Simulation summary

1. ScAuSi (P-6m2), (11-20) surface, 8.4 Å film: r2SCAN+rVV10 (remark: doubtful: it includes the strain energy of another functional's geometry) surface energy 1.84 J/m²
2. Zn4Cu4Hf(100) surface (I4/mmm), 8.4 Å film: PET-MAD-S 1.6 (machine-learned potential) surface energy 1.63 J/m²
3. BiKSe2(11-20) surface (R3m), 8.4 Å film: HSE06 surface energy 0.26 J/m²
4. AgPtZr4(110) surface (P4/mmm), 9.4 Å film: EAM (force field) surface energy 1.43 J/m²
5. CoTaZrSi2(100) surface (I-4m2), 5.7 Å film: HSE06 (remark: doubtful: it includes the strain energy of another functional's geometry) surface energy 2.15 J/m²
6. Pd5Ge(110) surface (C2/m), 13.3 Å film: PBEsol surface energy 1.57 J/m²
7. Co2Zr3Mg(101) surface (P4/mmm), 11.8 Å film: PBEsol surface energy 1.78 J/m²
8. Li2ZnSi (P63/mmc), (0001) surface, 4.1 Å film: PET-MAD-S 1.6 (machine-learned potential) surface energy 0.42 J/m²